Simulation summary

formula  system  method  remark  result
bare Cu(111)  reaction [I]* + Hf(NMe2)4 → NMe2* + [I]Hf(NMe2)3 (Hf(NMe2)4 = tetrakis(dimethylamido)hafnium) at a full inhibitor layer of iodoethane (bound by EtI → C2H5* + I*; 2.7 per nm²), 1.48 nm² cell  r2SCAN+rVV10  not checked against measurements  ΔE_rxn (separated reactants → separated products) 0.79 eV
the reaction cyclo[C(CH3)CH2CH2CH2CH]* → cyclo[C(CH3)CH2CH2CHCH]* + H* on Ru(0001)  -  rev-vdW-DF2  not checked against measurements  reaction energy with each species adsorbed separately -0.43 eV
reaction Al(CH3CH(CH3)O)(N(CH3)2)2* → Al(N(CH3)2)2* + CH3CH(CH3)O* on Al-terminated Al3Ti(110)  -  optB88-vdW//rev-vdW-DF2  this method puts whole depositions too far uphill  reaction energy with each species adsorbed separately 0.06 eV
β-Si3N4(0001) with 6.0 OH and 6.0 NH per nm²  reaction O-H* + Ru(PhEt)(Et-chd) → O-Ru(PhEt)(Et-chd·H)* (Ru(PhEt)(Et-chd) = (1-ethyl-1,4-cyclohexadiene)(ethylbenzene)ruthenium), 1.50 nm² cell  ωB97M-V//r2SCAN+rVV10  not checked against measurements; the slab has a lower form  reaction energy with the products still adsorbed, referenced to the separated reactants -0.48 eV